Formula & Symmetry & Case & Method & Remark & Result \\
\hline
4H-silicon carbide & P6$_{3}$mc, #186 & barium substituting for silicon, 4H, Si(k) site, q = -2, free-carrier scattering neglected, directionally averaged & HSE06 (partly with r²SCAN force constants) + T-matrix and Boltzmann transport & the same calculation in r2SCAN missed its lab check on dopants that give free carriers; the defect's scattering is probably a little low; rough, as it's largely extrapolated to long waves; from a small supercell, whose images affect the defect strongly & phononic thermal conductivity at room temperature with 1 × 10²¹ defects per cubic centimetre 36.4 W/(m·K) \\
rhombohedral ZnInGaO$_{4}$ (indium gallium zinc oxide) & R3m, #160 & phosphorus substituting for oxygen, orientationally averaged, ordered configuration, Ga3Zn1-coordinated O site, defect charge -1, 1×10²⁰ defects per cm³, scattering by free carriers not included & HSE06 (partly with r²SCAN force constants) + T-matrix and Boltzmann transport & the same calculation in r2SCAN missed its lab check on dopants that give free carriers; the defect's scattering is probably a little low; the real, disordered material conducts heat much less well & κ$_{L}$ (300 K, defect IFC perturbation only) 16.8 W/(m·K) \\
β-gallium(III) oxide & C2/m, #12 & iron in an interstitial position, charge +1, 3 unpaired electrons, no free-carrier scattering, 1e20 defects/cm³, axes b < c < a & PBEsol (partly with r²SCAN force constants) + T-matrix and Boltzmann transport & the same calculation in r2SCAN missed its lab check on dopants that give free carriers; the defect's scattering is probably a little low; leaves out scattering by the defect's spin or reorientation; rough, as an atom is too loosely held to be harmonic & lattice thermal conductivity along the a axis at room temperature 9.70 W/(m·K); phonon thermal conductivity in the b direction at room temperature 16.0 W/(m·K); κ$_{lat}$ normal to the ab plane at room temperature 12.7 W/(m·K) \\
wurtzite aluminum nitride & P6$_{3}$mc, #186 & arsenic substituting for aluminum, defect charge +2, conc. 1E20 cm-3, w/o free-carrier scattering, directional avg. & PBEsol (partly with r²SCAN force constants) + T-matrix and Boltzmann transport & the same calculation in r2SCAN missed its lab check on dopants that give free carriers; the defect's scattering is probably a little low & κ$_{L}$ (300 K, defect IFC perturbation only) 255 W/(m·K) \\